Computed values

crystal  case  theory  remark  arithmetic mean of the F-Ru ICOHP over added F atoms bonded to 3 Ru [eV]  ICOBI bond index of the F–Ru bonds, averaged over added F with Ru coordination number 3
bare Ru(10-10) following fluorine adsorption, 26.2 × 10¹⁴ cm⁻² F added  lateral cell area of 0.92 nm²  r2SCAN+rVV10  a rebuilt layer, which a real surface needn't reach; from a provisional projection; its electronic state is in doubt; r2SCAN+rVV10's magnetism here may be an artefact  -1.56  0.17